Computed values

crystal	symmetry	case	functional	remark	result
Ag2Cu3Al8	Cmmm	(110) surface, 13.7 Å film	GGA-PBEsol	-	surface energy 1.14 J/m2
ordered W0.2Mo0.8SSe	Cm	sheet, 1 layer	HSE06+D3(BJ)	-	calculated E_gap 2.04 eV
OsBiSe(010) surface	P21/c	6.4 Å film	WC	-	valence band maximum below the vacuum level 4.54 eV
Y5Ge3	P63/mcm	Cr substituting for Ge, 1 in 12	vdW-DF	doubtful: it includes the strain energy of another functional's geometry	substitution energy 3.44 eV
SrMo8C9	R3m	close pair	HSE	doubtful: it includes the strain energy of another functional's geometry	defect–defect interaction energy (negative if attractive) -4.075 eV
Au2In3(0001) surface	P63/mmc	13.2 Å film	r²SCAN	-	calculated E_gap 0.00 eV
K2VBr6(001) surface	C2/m	17.8 Å film	r²SCAN+D3(BJ)-ATM	-	surface energy 0.15 J/m2
Ta2Sn3SSe9	P1	neutral Se vacancy (site 9 of 9), 30-atom cell, from the pure elements	DFT-LDA	doubtful: it includes the strain energy of another functional's geometry	defect formation energy 1.29 eV
YMnCo4	F-43m	-	MS0	-	D(E) averaged from about 0.4 eV below to about 0.4 eV above E_F 0.894 states/eV per atom; spin polarization around the Fermi energy -63.62 %; max. atomic spin moment m_s 3.960 Bohr magnetons
Ti4GaC2Se	P-6m2	-	r²SCAN+D3(BJ)-ATM	-	volume per atom 13.4 Å³/atom
In6As5Sb	C2	neutral arsenic vacancy (site 3 of 5), 36-atom cell, from the pure elements	r²SCAN+rVV10	-	defect formation energy 2.81 eV
L12 Fe3Pt	Pm-3m	Sn substituting for Fe, 1 in 24	vdW-DF2	doubtful: it includes the strain energy of another functional's geometry	substitution energy 0.53 eV
H2ZnSO5	C2/c	-	r²SCAN	-	calculated widest gap in the density of states around E_F 5.250 eV; calculated highest occupied to lowest unoccupied eigenvalue gap 5.250 eV
KInS	Cmcm	sulfur-site arsenic, 1 in 12	r²SCAN+D3(BJ)-ATM	doubtful	substitution energy 2.17 eV
cesium hexachlorocerate(IV) (Cs2CeCl6)	Fm-3m	(111)-oriented surface, 6.1 Å film	HISS	-	valence band maximum below the vacuum level 8.52 eV
BaPdCuSb2	P4/nmm	neutral carbon interstitial defect, 30-atom cell, from the pure elements	N12	doubtful: it includes the strain energy of another functional's geometry	defect formation energy 3.08 eV
Zr4CO	Pnc2	neutral zirconium vacancy (next to 2 C and 1 O), 24-atom cell, from the pure elements	r²SCAN+SOC	doubtful: it includes the strain energy of another functional's geometry	defect formation energy 3.96 eV
Ti2Ag	I4/mmm	Sb substituting for Ti, 1 in 18	MACE-MPA-0 (machine-learned potential)	-	substitution energy -0.25 eV
VP4	-	(001) film, about 8 Å thick, with Sb for the outermost P	r²SCAN	-	work function Φ 4.75 eV
CaIn2Bi2	P63/mmc	calcium-site tantalum, 1 in 6	HISS	doubtful: the moment doesn't fit the electron count, so bands are partly filled on this k-mesh	calculated highest occupied to lowest unoccupied eigenvalue gap 0.000 eV; net spin magnetisation per cell 1.5 Bohr magnetons; max. atomic spin moment m_s 1.244 Bohr magnetons
NiO2	R-3m	sheet, 1 layer	HSE06+D3	-	valence band maximum below the vacuum level 9.87 eV
YPdZn	P31m	yttrium-site hafnium, 1 in 9	r²SCAN+SOC	doubtful: it includes the strain energy of another functional's geometry	substitution energy 0.83 eV
Cs2RbNbOF5	I4mm	-	SevenNet-0 (machine-learned potential)	-	volume per atom 21.7 Å³/atom
PdAuO2	P63/mmc	-	r²SCAN+SOC	-	D(E) averaged from about 0.4 eV below to about 0.4 eV above E_F 0.571 states/eV per atom